First-principles data

Crystal	Space group	Case	Theory	Ionization potential [eV]
orthorhombic Na2CuAs (sodium copper arsenide)	Cmcm, No. 63	(110) surface plane, Na-terminated, with As beneath, from the bulk band edges	HSE06	3.18